Calculated properties

r²SCAN gives Cd in an interstitial position in V2N (vanadium nitride) [P-31m] (remark: not checked against measurements) a solution energy of Cd relative to bulk Cd of 7.55 eV.

RPBE on r2SCAN geometries gives Mg on Ti's site in TiB2 [P6/mmm] (rich limits set by the pure elements or spontaneous vacancies, ignoring other compounds) (remark: not checked against measurements; may not be converged with the cell's size) a defect formation energy of dissolved Mg, Ti-rich chemical potentials, bulk Mg reference of 3.08 eV and a defect formation energy of dissolved Mg, B-rich chemical potentials, bulk Mg reference of -0.03 eV.

RPBE on r2SCAN geometries gives Ga on Ni's site in Ni2Si [Pnma] (the lowest of the inequivalent sites) (remark: not checked against measurements) a Ga impurity formation energy, referenced to bulk Ga and bulk Ni of 1.63 eV.

RPBE on r2SCAN geometries predicts that interstitially incorporated Al in amorphous W2N (relaxed from the largest voids, site-averaged) (remark: not checked against measurements; a learned potential made the glass; the glass settled further at some sites; an estimate, as the glass settled further at some sites) has a solution energy referenced to bulk Al of 0.11 eV.

PBEsol on r2SCAN geometries predicts that an extra Ni atom in organosilicate glass (SiCOH) with one methyl group to three Si (charge +2, Fermi level at mid-gap, mean over cells' lowest sites) (remark: not checked against measurements; the glass is a bond-switching model) has a solution energy referenced to bulk Ni of 5.58 eV and a solution energy relative to a free nickel atom of 0.12 eV.

RPBE on r2SCAN geometries predicts that interstitially incorporated La in amorphous MoN (relaxed from the largest voids, site-averaged) (remark: not checked against measurements; a learned potential made the glass; an estimate, as the glass settled further at some sites) has a solution energy referenced to bulk La of -1.60 eV.

r²SCAN gives Nb incorporated on the Al sublattice in intermetallic Ni2Al3 [P-3m1] (most stable of the symmetry-inequivalent sites) (remark: not checked against measurements) a Nb impurity formation energy, referenced to bulk Nb and bulk Al of 1.69 eV.

HSE06 on r2SCAN geometries predicts that interstitially incorporated Ir in amorphous ZrSiO4 (for q = 0, averaged over cells with only the lowest-energy site of each counted) (remark: not checked against measurements; a learned potential made the glass) has a solution energy relative to a free iridium atom of -2.91 eV.

RPBE on r2SCAN geometries predicts that W in an interstitial position in Ta4N5 (tantalum nitride) [I4/m] (remark: not checked against measurements) has a solution energy of W relative to bulk W of 2.99 eV.

optB86b-vdW on r2SCAN geometries gives Sn incorporated on the Hf sublattice in HfC (hafnium carbide) [Fm-3m] (remark: not checked against measurements) a Sn impurity formation energy, referenced to bulk Sn and bulk Hf of 6.11 eV.

r²SCAN gives interstitially incorporated Re in amorphous Ta50C25N25 (relaxed from the largest voids, site-averaged) (remark: not checked against measurements; a learned potential made the glass; the glass settled further at some sites) a solution energy referenced to bulk Re of 0.75 eV.

RPBE on r2SCAN geometries predicts that interstitially incorporated W in amorphous TiB2 (relaxed from the largest voids, site-averaged) (remark: not checked against measurements; a learned potential made the glass; the glass settled further at some sites; an estimate, as the glass settled further at some sites) has a solution energy referenced to bulk W of -0.21 eV.

r²SCAN predicts that Ca incorporated on the Hf sublattice in HfB2 (hafnium boride) [P6/mmm] (chemical potentials bounded by the elemental phases or spontaneous vacancy formation, competing compounds not considered) (remark: not checked against measurements; may not be converged with the cell's size) has a defect formation energy of dissolved Ca, Hf-rich chemical potentials, bulk Ca reference of 2.50 eV and a defect formation energy of dissolved Ca, B-rich chemical potentials, bulk Ca reference of -0.71 eV.

RPBE on r2SCAN geometries predicts that Ir on Zr's site in Zr [P63/mmc] (remark: not checked against measurements) has a solution energy of Ir relative to bulk Ir of -0.67 eV.

r²SCAN gives one additional Ge atom in an H-free amorphous SiOC network with 9% C (for q = 0, averaged over cells with only the lowest-energy site of each counted) (remark: not checked against measurements; the glass is a bond-switching model) a solution energy referenced to bulk Ge of 1.52 eV and a solution energy relative to a free germanium atom of -2.36 eV.

optB86b-vdW on r2SCAN geometries gives Ir on V's site in VN [P-6m2] (remark: not checked against measurements) an Ir impurity formation energy, referenced to bulk Ir and bulk V of 5.05 eV.

RPBE on r2SCAN geometries predicts that interstitially incorporated Ru in amorphous W50Si20N30 (relaxed from the largest voids, site-averaged) (remark: not checked against measurements; a learned potential made the glass; an estimate, as the glass settled further at some sites) has a solution energy referenced to bulk Ru of 0.43 eV.

PBEsol on r2SCAN geometries gives interstitially incorporated W in amorphous HfO2 (q = +3 e, Fermi level in mid-gap, arithmetic mean over the global-minimum sites of the cells) (remark: not checked against measurements; a learned potential made the glass; this method may prefer other sites) a solution energy referenced to bulk W of 1.92 eV and a solution energy relative to a free tungsten atom of -7.22 eV.

PBEsol on r2SCAN geometries predicts that an extra Co atom in amorphous HfAl2O5 (charge +2, Fermi level at mid-gap, mean over cells' lowest sites) (remark: not checked against measurements; a learned potential made the glass) has a solution energy referenced to bulk Co of 1.50 eV and a solution energy relative to a free cobalt atom of -4.32 eV.

RPBE on r2SCAN geometries predicts that Bi incorporated on the N sublattice in HfN (hafnium nitride) [Fm-3m] (remark: not checked against measurements) has a Bi impurity formation energy, referenced to bulk Bi and N2 of 11.30 eV.

RPBE on rescaled r2SCAN geometries gives N in an interstitial position in intermetallic Ni3Al [Pm-3m] (ground-state configuration, N adjacent to 6 Ni, N2 gas as the N reservoir) (remark: not checked against measurements; run without spin, though r2SCAN would give the crystal moments) an E_sol (no ZPE) of 0.17 eV and an impurity solution energy after r2SCAN zero-point correction of 0.21 eV.

r²SCAN predicts that Cd in an interstitial position in TiSi2 (titanium silicide) [Cmcm] (remark: not checked against measurements; it pushes an atom of Si off its site) has a solution energy of Cd relative to bulk Cd of 5.69 eV.

r2SCAN+rVV10 on r2SCAN geometries predicts that interstitially incorporated In in amorphous Ta3N5 (q = +1 e, Fermi level in mid-gap, arithmetic mean over the global-minimum sites of the cells) (remark: not checked against measurements; a learned potential made the glass; charge or spin leaves the guest in some cells) has a solution energy referenced to bulk In of -0.73 eV and a solution energy relative to a free indium atom of -3.37 eV.

r²SCAN gives Pt on Mo's site in Mo3Si [Pm-3n] (remark: not checked against measurements) a Pt impurity formation energy, referenced to bulk Pt and bulk Mo of 1.29 eV.

r2SCAN+rVV10 on rescaled r2SCAN geometries predicts that H in an interstitial position in TiTaN2 (titanium tantalum nitride) [I41/amd] (ground-state site, H surrounded by 2 Ta, 2 Ti and 4 N, H chemical potential from the H2 molecule) (remark: not checked against measurements; the real crystal is probably full of vacancies, unlike this ideal one) has an E_sol (no ZPE) of 1.94 eV and an impurity solution energy after r2SCAN zero-point correction of 2.09 eV.

r2SCAN+rVV10 on rescaled r2SCAN geometries predicts that Cl in an interstitial position in W2C (tungsten carbide) [P-31m] (ground-state configuration, Cl adjacent to 8 C and 6 W, for HCl reacting to give dissolved Cl and free H2) (remark: not checked against measurements) has an E_sol (no ZPE) of 6.05 eV and an impurity solution energy after r2SCAN zero-point correction of 6.05 eV.

PBEsol on r2SCAN geometries gives Bi incorporated on the W sublattice in WN (tungsten nitride) [Pm-3m] (remark: not checked against measurements) a Bi impurity formation energy, referenced to bulk Bi and bulk W of 6.33 eV.

PBEsol on rescaled r2SCAN geometries gives the bound vacancy–nitrogen pair in Ag [Fm-3m] (N neighboring 5 Ag, incl. vacancy formation, μ_N from NH3 with H2 as product) (remark: not checked against measurements; a site further from the vacancy may bind it more) an E_sol (no ZPE) of 4.96 eV and an impurity solution energy after r2SCAN zero-point correction of 4.51 eV.

RPBE on r2SCAN geometries gives K on Rh's site in RhSi [Pnma] (remark: not checked against measurements) a K impurity formation energy, referenced to bulk K and bulk Rh of 6.04 eV.

r²SCAN predicts that Ni on Ru's site in RuTi [Pm-3m] (remark: not checked against measurements) has a Ni impurity formation energy, referenced to bulk Ni and bulk Ru of 1.18 eV.

RPBE on r2SCAN geometries predicts that Ag incorporated on the C sublattice in V2AlC (vanadium aluminum carbide) [P63/mmc] (remark: not checked against measurements) has a dissolution energy of Ag with bulk Ag and diamond as reference states of 7.68 eV.

PBEsol on rescaled r2SCAN geometries gives P at a vacancy trap on the Nb sublattice of intermetallic NbAl3 [I4/mmm] (relative to the defect-free crystal, P adjacent to 8 Al, PH3 as P source and H2 as by-product, pure Nb as reservoir for the removed Nb) (remark: not checked against measurements) an E_sol (no ZPE) of 2.56 eV and an impurity solution energy after r2SCAN zero-point correction of 2.38 eV.